crystal; case; method; remark; result
clean W(110); "reaction Mo(CO)6 → Mo(CO)5* + CO* at a full inhibitor layer of pyrrole (bound by pyrrole → C4H4N* + ½ H2; 4.7 per nm²), less one molecule per cell,, 10 Pa gas pressure, 1.48 nm² cell"; transition-state theory on rev-vdW-DF2//r2SCAN+rVV10; "not checked against measurements; from a constrained structure, not a true saddle; the product can fall back, so it assumes a further step that takes 1 s; with estimated vibrations"; "log10 of the site-normalised net rate (s⁻¹) at 150 °C, parallel reactions not considered 0.1; log10 of the site-normalised net rate (s⁻¹) at 250 °C, parallel reactions not considered -1.3; log10 of the site-normalised net rate (s⁻¹) at 350 °C, parallel reactions not considered -3.5"
OH-terminated a-MoO₃ (4.1 OH/nm²) as a model for molybdenum native oxide; "reaction Ru(tmm)(CO)3 → Ru(tmm)(CO)2* + CO (Ru(tmm)(CO)3 = tricarbonyl(trimethylenemethane)ruthenium) at a full inhibitor layer of (dimethylamino)trimethylsilane (bound by SiMe3(NMe2) + H* → SiC3H9* + C2H7N; 2.7 per nm²), 10 Pa gas pressure, 1.46 nm² cell"; transition-state theory on r2SCAN+rVV10; "not checked against measurements; one patch of a glass that a learned potential made; with estimated vibrations"; "log10 of the site-normalised net rate (s⁻¹) at 150 °C, parallel reactions not considered -18.9; log10 of the site-normalised net rate (s⁻¹) at 250 °C, parallel reactions not considered -15.3; log10 of the site-normalised net rate (s⁻¹) at 350 °C, parallel reactions not considered -12.9"
amorphous Al2O3 with 7.2 F per nm²; reaction F* + MoOCl4 → Cl* + MoOFCl3, 1.11 nm² cell, gas at 10 Pa; transition-state theory on rev-vdW-DF2//r2SCAN+rVV10; "this method missed its lab check on sticking probabilities; a lower path may exist; includes a rearrangement of the surface; one patch of a glass that a learned potential made; the slab has a lower form"; "log10 of the site-normalised net rate (s⁻¹) at 150 °C, parallel reactions not considered -2.5; log10 of the site-normalised net rate (s⁻¹) at 250 °C, parallel reactions not considered -2.4; log10 of the site-normalised net rate (s⁻¹) at 350 °C, parallel reactions not considered -2.2; log10 of the site-normalised net rate (s⁻¹) at 450 °C, parallel reactions not considered -2.1"
hydroxylated m-ZrO₂(1̄11) with 4.5 bridging OH/nm²; "reaction C5H7O2* + H* → Hacac at a full inhibitor layer of acetylacetone (enol) (bound by Hacac + OH* → C5H7O2* + H2O; 3.0 per nm²), slab cell with a surface area of 1.33 nm²"; transition-state theory on rev-vdW-DF2//r2SCAN+rVV10; "r2SCAN+rVV10 missed its lab check on layers' densities and losses; a higher saddle may lie on the way; from a constrained structure, not a true saddle; the loss may only thin the layer; with estimated vibrations"; "log10 of the site-normalised net rate (s⁻¹) at 150 °C, parallel reactions not considered -16.5; log10 of the site-normalised net rate (s⁻¹) at 250 °C, parallel reactions not considered -10.8; log10 of the site-normalised net rate (s⁻¹) at 350 °C, parallel reactions not considered -6.9; log10 of the site-normalised net rate (s⁻¹) at 450 °C, parallel reactions not considered -4.1"
clean Ru(0001); "reaction Hf(NEtMe)4 → C12H31HfN4* + H* (by C-H scission; Hf(NEtMe)4 = tetrakis(ethylmethylamido)hafnium) at a full inhibitor layer of butanal (bound by butanal → C4H7O* + ½ H2; 3.8 per nm²), 10 Pa gas pressure, 1.57 nm² cell"; transition-state theory on optB88-vdW//r2SCAN+rVV10; "not checked against measurements; an unconfirmed saddle; assumes that the H is carried off; the inhibitors move aside, over an unknown barrier; with estimated vibrations"; "log10 of the site-normalised net rate (s⁻¹) at 150 °C, parallel reactions not considered -9.3; log10 of the site-normalised net rate (s⁻¹) at 250 °C, parallel reactions not considered -8.9; log10 of the site-normalised net rate (s⁻¹) at 350 °C, parallel reactions not considered -8.5"
Si₀.₅Ge₀.₅(100)-(2×1) with the dangling bond of each dimer atom saturated by one Cl; reaction Cl* + GeH4 → H* + GeH3Cl, 10 Pa gas pressure, 1.22 nm² cell; transition-state theory on HSE06-D3(BJ)//r2SCAN+rVV10; "r2SCAN+rVV10 missed its lab check on sticking probabilities; one random arrangement of the alloy"; "log10 of the site-normalised net rate (s⁻¹) at 150 °C, parallel reactions not considered -12.5; log10 of the site-normalised net rate (s⁻¹) at 250 °C, parallel reactions not considered -9.8; log10 of the site-normalised net rate (s⁻¹) at 350 °C, parallel reactions not considered -7.9; log10 of the site-normalised net rate (s⁻¹) at 450 °C, parallel reactions not considered -6.5"
a-Si₃N₄ surface bearing 4.3 NH₂ groups and 4.3 NH groups per nm²; "reaction Mo(CO)6 → MoC6O6(NH2)* (in which the surface's Si-N bond parts, with what it took from the surface in brackets) at a full inhibitor layer of benzotriazole (bound by benzotriazole + NH2* → C6H4N3* + NH3; 3.4 per nm²), less one molecule per cell,, 10 Pa gas pressure, 1.16 nm² cell"; transition-state theory on ωB97M-V//r2SCAN+rVV10; "not checked against measurements; from a constrained structure, not a true saddle; its edge-sharing tetrahedra may be unusually reactive; one patch of a glass that a learned potential made; the final products' energy is unknown; the slab has a lower form; with estimated vibrations"; "log10 of the site-normalised net rate (s⁻¹) at 150 °C, parallel reactions not considered -39.0; log10 of the site-normalised net rate (s⁻¹) at 250 °C, parallel reactions not considered -31.6; log10 of the site-normalised net rate (s⁻¹) at 350 °C, parallel reactions not considered -26.6"
bare TiN(100); "reaction HfCp(NMe2)3 → C11H22HfN3* + H* (by C-H scission, with the H going to the surface's N; HfCp(NMe2)3 = (cyclopentadienyl)tris(dimethylamido)hafnium), 1.16 nm² cell, gas at 10 Pa"; transition-state theory on rev-vdW-DF2//r2SCAN+rVV10; "this method missed its lab check on sticking probabilities; crowded by its periodic images; the product can fall back, so it assumes a further step that takes 1 s; with estimated vibrations"; "log10 of the site-normalised net rate (s⁻¹) at 150 °C, parallel reactions not considered -13.2; log10 of the site-normalised net rate (s⁻¹) at 250 °C, parallel reactions not considered -14.4; log10 of the site-normalised net rate (s⁻¹) at 350 °C, parallel reactions not considered -15.3; log10 of the site-normalised net rate (s⁻¹) at 450 °C, parallel reactions not considered -15.9"
non-crystalline SiO₂ with 4.1 surface OH groups per square nanometer; "reaction O-H* + Hf(MeCp)2Me(OMe) → O-Hf(MeCp)2(OMe)* + CH4 (Hf(MeCp)2Me(OMe) = methoxo(methyl)bis(methylcyclopentadienyl)hafnium) at a full inhibitor layer of bis(dimethylamino)dimethylsilane (bound by SiMe2(NMe2)2 + H* → SiC4H12N* + C2H7N; 2.1 per nm²), less one molecule per cell,, 10 Pa gas pressure, 1.45 nm² cell"; transition-state theory on r2SCAN+rVV10; "not checked against measurements; one patch of a glass that a learned potential made; the reference layer relaxed to a lower form; the slab has a lower form; with estimated vibrations"; "log10 of the site-normalised net rate (s⁻¹) at 150 °C, parallel reactions not considered -5.8; log10 of the site-normalised net rate (s⁻¹) at 250 °C, parallel reactions not considered -5.4; log10 of the site-normalised net rate (s⁻¹) at 350 °C, parallel reactions not considered -5.1"
clean RuO₂(110) surface; reaction aniline → NHPh* + H* (by N-H scission), 10 Pa gas pressure, 1.18 nm² cell; transition-state theory on optB88-vdW//r2SCAN+rVV10; "r2SCAN+rVV10 missed its lab check on sticking probabilities; its electronic state is in doubt; r2SCAN+rVV10's magnetism here may be an artefact; the product can fall back, so it assumes a further step that takes 1 s"; "log10 of the site-normalised net rate (s⁻¹) at 150 °C, parallel reactions not considered -0.6; log10 of the site-normalised net rate (s⁻¹) at 250 °C, parallel reactions not considered -0.4; log10 of the site-normalised net rate (s⁻¹) at 350 °C, parallel reactions not considered -0.3; log10 of the site-normalised net rate (s⁻¹) at 450 °C, parallel reactions not considered -0.2"
bare Mo(110); reaction MoCl5 → MoCl4* + Cl*, 1.12 nm² cell, gas at 10 Pa; transition-state theory on r2SCAN+rVV10; "this method missed its lab check on sticking probabilities; a lower, reacted state exists; an upper limit; no saddle was found"; "log10 of the site-normalised net rate (s⁻¹) at 150 °C, parallel reactions not considered 4.2; log10 of the site-normalised net rate (s⁻¹) at 250 °C, parallel reactions not considered 4.1; log10 of the site-normalised net rate (s⁻¹) at 350 °C, parallel reactions not considered 4.1; log10 of the site-normalised net rate (s⁻¹) at 450 °C, parallel reactions not considered 4.1"
amorphous Ta₂O₅ (4.7 OH per nm²) with Ru(tmm)(CO)₃ chemisorbed as O-Ru(CO)₃(tmm·H)* via H transfer from O-H* to the tmm ligand; reaction Ru(CO)3(tmm·H)* + H2 → RuH(CO)3(tmm·H)* + H* (with that H on an atom that held the fragment, and then RuC7H8O3 leaves to the gas), 10 Pa gas pressure, 1.27 nm² cell; transition-state theory on HSE06-D3(BJ)//r2SCAN+rVV10; "not checked against measurements; an upper limit; one patch of a glass that a learned potential made; the slab has a lower form"; "log10 of the site-normalised net rate (s⁻¹) at 150 °C, parallel reactions not considered -6.0; log10 of the site-normalised net rate (s⁻¹) at 250 °C, parallel reactions not considered -4.2; log10 of the site-normalised net rate (s⁻¹) at 350 °C, parallel reactions not considered -2.9; log10 of the site-normalised net rate (s⁻¹) at 450 °C, parallel reactions not considered -1.9"
amorphous HfO2 with 6.7 OH per nm²; "reaction O-H* + HfCp2Me2 → O-Hf(C5H5)2Me* + CH4 (HfCp2Me2 = bis(cyclopentadienyl)dimethylhafnium) at a full inhibitor layer of (dimethylamino)trimethylsilane (bound by SiMe3(NMe2) + H* → SiC3H9* + C2H7N; 2.5 per nm²), 1.19 nm² cell, gas at 10 Pa"; transition-state theory on optB88-vdW//r2SCAN+rVV10; "not checked against measurements; one patch of a glass that a learned potential made; with estimated vibrations"; "log10 of the site-normalised net rate (s⁻¹) at 150 °C, parallel reactions not considered -16.2; log10 of the site-normalised net rate (s⁻¹) at 250 °C, parallel reactions not considered -13.6; log10 of the site-normalised net rate (s⁻¹) at 350 °C, parallel reactions not considered -11.8"
bare Co(0001); reaction HfCp(OMe)3 → Hf(C5H5)(OMe)2* + OMe* (HfCp(OMe)3 = (cyclopentadienyl)trimethoxohafnium), 0.84 nm² cell, gas at 10 Pa; transition-state theory on optB88-vdW//r2SCAN+rVV10; "r2SCAN+rVV10 missed its lab check on sticking probabilities; crowded by its periodic images; the product can fall back, so it assumes a further step that takes 1 s"; "log10 of the site-normalised net rate (s⁻¹) at 150 °C, parallel reactions not considered -0.9; log10 of the site-normalised net rate (s⁻¹) at 250 °C, parallel reactions not considered -2.0; log10 of the site-normalised net rate (s⁻¹) at 350 °C, parallel reactions not considered -4.5; log10 of the site-normalised net rate (s⁻¹) at 450 °C, parallel reactions not considered -6.2"
non-crystalline TiO₂ with 4.1 surface OH groups per square nanometer; "reaction MoCl5 → MoCl4* + Cl* at a full inhibitor layer of bis(dimethylamino)dimethylsilane (bound by SiMe2(NMe2)2 + H* → SiC4H12N* + C2H7N; 2.0 per nm²), less one molecule per cell,, 10 Pa gas pressure, 1.46 nm² cell"; transition-state theory on rev-vdW-DF2//r2SCAN+rVV10; "not checked against measurements; a product has no bond to the surface, and might desorb; from a constrained structure, not a true saddle; one patch of a glass that a learned potential made; the product can fall back, so it assumes a further step that takes 1 s; with estimated vibrations"; "log10 of the site-normalised net rate (s⁻¹) at 250 °C, parallel reactions not considered 0.0; log10 of the site-normalised net rate (s⁻¹) at 400 °C, parallel reactions not considered -3.1; log10 of the site-normalised net rate (s⁻¹) at 550 °C, parallel reactions not considered -5.1"
clean Cu(111); "reaction Hthd → C11H19O2* + H* (by C-H scission; Hthd = 2,2,6,6-tetramethyl-3,5-heptanedione (enol)), 10 Pa gas pressure, 1.48 nm² cell"; transition-state theory on optB88-vdW//r2SCAN+rVV10; "r2SCAN+rVV10 missed its lab check on sticking probabilities; assumes that the H is carried off; with estimated vibrations"; "log10 of the site-normalised net rate (s⁻¹) at 150 °C, parallel reactions not considered -5.9; log10 of the site-normalised net rate (s⁻¹) at 250 °C, parallel reactions not considered -4.8; log10 of the site-normalised net rate (s⁻¹) at 350 °C, parallel reactions not considered -4.0; log10 of the site-normalised net rate (s⁻¹) at 450 °C, parallel reactions not considered -3.4"
bare WC(0001), ending in W; reaction H2 → H* + H*, 10 Pa gas pressure, 0.88 nm² cell; transition-state theory on r2SCAN+rVV10; "this method missed its lab check on barriers; assumes that the H is carried off"; "log10 of the site-normalised net rate (s⁻¹) at 150 °C, parallel reactions not considered 5.3; log10 of the site-normalised net rate (s⁻¹) at 250 °C, parallel reactions not considered 5.2; log10 of the site-normalised net rate (s⁻¹) at 350 °C, parallel reactions not considered 5.1; log10 of the site-normalised net rate (s⁻¹) at 450 °C, parallel reactions not considered 5.0"
AlN(0001), with NH2 on three in four of the top Al atoms and NH3 on the rest; reaction N-H* + HfCpCl3 → N-Hf(C5H5)Cl2* + HCl (HfCpCl3 = trichloro(cyclopentadienyl)hafnium), 1.00 nm² cell, gas at 10 Pa; transition-state theory on optB88-vdW//r2SCAN+rVV10; "r2SCAN+rVV10 missed its lab check on sticking probabilities; the adsorbed by-product has given its proton to another atom; the polar slab has an unscreened field"; "log10 of the site-normalised net rate (s⁻¹) at 150 °C, parallel reactions not considered -8.2; log10 of the site-normalised net rate (s⁻¹) at 250 °C, parallel reactions not considered -7.2; log10 of the site-normalised net rate (s⁻¹) at 350 °C, parallel reactions not considered -6.5; log10 of the site-normalised net rate (s⁻¹) at 450 °C, parallel reactions not considered -6.0"
Si(100)-(2×1), with one H on each dimer atom; reaction Mo(MeCp)(CO)2(NO) → Mo(MeCp)(CO)(NO)* + CO (Mo(MeCp)(CO)2(NO) = dicarbonyl(methylcyclopentadienyl)(nitrosyl)molybdenum), 1.18 nm² cell, gas at 10 Pa; transition-state theory on HSE06-D3(BJ)//r2SCAN+rVV10; r2SCAN+rVV10 missed its lab check on sticking probabilities; "log10 of the site-normalised net rate (s⁻¹) at 150 °C, parallel reactions not considered -11.3; log10 of the site-normalised net rate (s⁻¹) at 250 °C, parallel reactions not considered -9.4; log10 of the site-normalised net rate (s⁻¹) at 350 °C, parallel reactions not considered -8.0; log10 of the site-normalised net rate (s⁻¹) at 450 °C, parallel reactions not considered -7.0"